DFT results

At the PBEsol level, FrCs3Cl4 (Cmmm) shows a static εr of 6.2.